Computed values

WC gives rhombohedral ordered InP₀.₅As₀.₅ in R3m (remark: without LO-TO splitting) a top zone-centre optical mode of 303 cm^-1.

PET-OMat-S (machine-learned potential) gives tetragonal BHg₃N₃ in P4/mmm (remark: without LO-TO splitting) a top zone-centre optical mode of 1612 cm^-1.